Simulation summary

PBE0-D3(BJ) predicts that the gas-phase reaction CoCp(cod) → Co(cod) + Cp (cod: 1,5-cyclooctadiene) has a shortest Co-C bond length to the leaving ligand in the reactant of 2.056 angstrom, a maximum Co-C distance to the leaving ligand in the reactant of 2.100 angstrom, a total Wiberg-Mayer bond order to the leaving ligand of 1.14, a q_Bader(leaving ligand) in the reactant of -0.32 e and a vertical bond dissociation energy, electronic energy only of 421 kJ mol⁻¹. PBE0-D3(BJ) predicts that the gas-phase reaction Co(acac)(cod) → Co(acac) + cod (acac: acetylacetonato, cod: 1,5-cyclooctadiene) (remark: a ground state's spin is unsure) has a shortest Co-C bond length to the leaving ligand in the reactant of 2.037 angstrom, a maximum Co-C distance to the leaving ligand in the reactant of 2.216 angstrom, a total Wiberg-Mayer bond order to the leaving ligand of 1.28, a q_Bader(leaving ligand) in the reactant of -0.19 e and a vertical bond dissociation energy, electronic energy only of 276 kJ mol⁻¹. PBE0-D3(BJ) gives the gas-phase reaction CoCp(C4H6) → CoCp + butadiene (C4H6: butadiene) a shortest Co-C bond length to the leaving ligand in the reactant of 1.958 angstrom, a maximum Co-C distance to the leaving ligand in the reactant of 2.002 angstrom, a total Wiberg-Mayer bond order to the leaving ligand of 1.84, a q_Bader(leaving ligand) in the reactant of -0.38 e and a vertical bond dissociation energy, electronic energy only of 425 kJ mol⁻¹. PBE0-D3(BJ) predicts that the gas-phase reaction Co(C5Me5)2 → Co(C5Me5) + C5Me5 has a shortest Co-C bond length to the leaving ligand in the reactant of 2.060 angstrom, a maximum Co-C distance to the leaving ligand in the reactant of 2.127 angstrom, a total Wiberg-Mayer bond order to the leaving ligand of 1.17, a q_Bader(leaving ligand) in the reactant of -0.36 e and a vertical bond dissociation energy, electronic energy only of 407 kJ mol⁻¹. PBE0-D3(BJ) gives the gas-phase reaction CoCp(C4H6) → Co(C4H6) + Cp (C4H6: butadiene) a shortest Co-C bond length to the leaving ligand in the reactant of 2.035 angstrom, a maximum Co-C distance to the leaving ligand in the reactant of 2.088 angstrom, a total Wiberg-Mayer bond order to the leaving ligand of 1.22, a q_Bader(leaving ligand) in the reactant of -0.30 e and a vertical bond dissociation energy, electronic energy only of 452 kJ mol⁻¹.